Computed values

| compound | symmetry | case | method | remark | result |
|---|---|---|---|---|---|
| V_N–2F complex near the interface of SiO2 on the polar GaN faces | - | interface 1 (SiO2 on Ga-polar GaN(0001)), 1.3 Å into the GaN | HISS | one site in one model; a metastable level in HSE06; the same calculation in HSE06 missed its lab check | transition level above valence band of GaN (+1/0) 3.55 eV; transition level above valence band of GaN (0/-1) 2.91 eV |
| Zn5 cluster adsorbed on the bare (100) surface of distorted cubic TaN | - | putative global minimum, unreacted with the surface | r2SCAN+rVV10 | this method missed its lab check; a larger cell may hold a lower, longer shape; the slab's magnetism may be an artefact; a soft, vacancy-free slab, unlike the real crystal | binding energy per atom against isolated adatoms (positive if bound) 0.42 eV; energy to detach one atom as an isolated adatom 0.90 eV; energy per atom relative to the bulk metal 0.46 eV; binding energy per atom against free atoms (positive if bound) 1.23 eV; energy to split into adsorbed clusters of 3 and 2 atoms 0.93 eV |
| non-crystalline In2O3 | - | In atom (bonded to 6 O; 2.94 Å from the defect) at interstitial H (charge -1; as H on metal; nearest metals In at 1.7 Å, In at 2.2 Å, In at 2.6 Å, In at 2.8 Å and In at 2.9 Å) | DFT (r2SCAN) | such values missed their lab check, which had only other elements; a learned potential made the glass; usually not the lowest form at this charge | quadrupole coupling C_Q of ¹¹⁵In -130 MHz; field-gradient asymmetry η 0.89 |
| glassy AlN | - | reaction Al-N + H2S → Al-SH + H-N of one molecule with one Al-N bond, for the bond with the lowest-lying transition state identified | rev-vdW-DF2 on r2SCAN+rVV10 geometries | barely checked against measurements; a learned potential made the glass; probably about 0.2 eV too low, to judge by coupled cluster on molecules; the search is unsure in glasses with a metal; the molecule may have easier ways to react; the attacked bond doesn't fully break | activation barrier (from the molecule's lowest state beside the bond) 0.59 eV |
| amorphous mixed oxide of indium, gallium and zinc in the atomic proportions 3:2:1 | - | O atom (bonded to 1 In and 2 Ga; 2.81 Å from the defect) at an O vacancy (charge 0; the missing O was bonded to 1 In and 2 Ga; nearest metals Ga at 1.5 Å, Ga at 1.7 Å, In at 2.7 Å, Ga at 3.3 Å and Zn at 3.6 Å) | LAK on r2SCAN geometries | such values missed their lab check; a learned potential made the glass | quadrupole coupling C_Q of ¹⁷O 4.73 MHz |
| Mo3Al | Pm-3n | Zn migration by the vacancy mechanism, on Mo's site, paired with a vacancy of Mo | DFT (r2SCAN) | - | Bader charge of Zn (in the lowest state) -0.22 e; magnetic moment of Zn (in the lowest state) 0 μB; relaxation volume (in the lowest state) -3.9 Å³; shortest Zn-Al distance (in the lowest state) 2.63 Å; shortest Zn-Mo distance (in the lowest state) 2.74 Å |
| amorphous In-Zn oxide (In:Zn = 1:2) | - | O atom (bonded to 2 In and 1 Zn; 3.33 Å from the defect) at interstitial H (charge -1; as a hydroxyl; nearest metals Zn at 2.4 Å, Zn at 2.5 Å, In at 2.9 Å, Zn at 3.0 Å and In at 3.1 Å) | LAK on r2SCAN geometries | such values missed their lab check; a learned potential made the glass; it may ionize in a larger cell; metals trap two of the electrons, and in HSE06 such forms are almost never as stable as charge +1; includes a lasting rearrangement of the glass | quadrupole coupling C_Q of ¹⁷O 1.20 MHz |
| ordered Mg0.75Cd0.25Te | P-43m | interstitial H (H_i), chemically ordered alloy, elemental reservoirs (Δμ_i = 0 for all species) | rev-vdW-DF2 with HSE06 band edges | a lower state may be missing; not checked against measurements | formation energy with Fermi level in mid gap 1.24 eV; most stable charge with Fermi level in mid gap -1 e |